First-principles data

Cu2SnTe3 (Cmc21, #36) was studied in DFT-PBEsol, where its mean atomic volume equals 28.0 Å^3/atom.
Zn2ScPd3 (P4/mmm, #123) was studied in DFT-HSE06 (remark: doubtful: it includes the strain energy of another functional's geometry), where its ΔE_f equals -0.83 eV atom⁻¹.